Sn solute in OsAl (space group Pm-3m, cubic) (element-rich limits at μ_i = μ_i(pure element) or where a vacancy formation energy reaches zero, other compounds neglected) was studied in RPBE on r2SCAN geometries (remark: the same calculation in r2SCAN missed its lab check; this route is in doubt), where its activation energy for Os-vacancy-mediated diffusion at equilibrium under Os-rich conditions, referenced to the most stable site equals 4.09 eV, its activation energy for Al-vacancy-mediated diffusion at equilibrium under Os-rich conditions, referenced to the most stable site equals 5.39 eV, its activation energy for Os-vacancy-mediated diffusion at equilibrium under Al-rich conditions, referenced to the most stable site equals 3.21 eV and its activation energy for Al-vacancy-mediated diffusion at equilibrium under Al-rich conditions, referenced to the most stable site equals 7.41 eV.